Computed values

- W3Mo3Al2 [Pmm2]: DFT-LDA electronic DOS in a window of about ±0.4 eV centered on the Fermi energy 0.406 states/eV per atom
- Zr4CoGa [P4/mcc]: DFT (PBEsol) electronic DOS in a window of about ±0.4 eV centered on the Fermi energy 1.256 states/eV per atom
- CaPdAs2 [P21/m], neutral He interstitial, 32-atom cell: AM05 electronic DOS in a window of about ±0.4 eV centered on the Fermi energy 0.351 states/eV per atom
- Mo3B2 [P4/mbm], Mg substituting for Mo (12-fold site), 1 in 18: r2SCAN meta-GGA electronic DOS in a window of about ±0.4 eV centered on the Fermi energy 0.461 states/eV per atom
- Y4As3Sb [Cmmm], S_As (site 1 of 2), 1 out of 12: HSE06 hybrid DFT electronic DOS in a window of about ±0.4 eV centered on the Fermi energy 0.104 states/eV per atom
- CuAl2O4 [I4_1/amd], Cd_Cu, 1 out of 4: HSE06 hybrid DFT electronic DOS in a window of about ±0.4 eV centered on the Fermi energy 0.000 states/eV per atom, total spin magnetic moment of the cell 3 μB, largest atomic spin magnetic moment 0.819 μB
- Ni4AlGe [Pmc2_1]: HSE06 hybrid DFT electronic DOS in a window of about ±0.4 eV centered on the Fermi energy 0.280 states/eV per atom
- LaTiGe3 [P63/mmc], neutral Ge vacancy, 30-atom cell: optB88-vdW electronic DOS in a window of about ±0.4 eV centered on the Fermi energy 0.442 states/eV per atom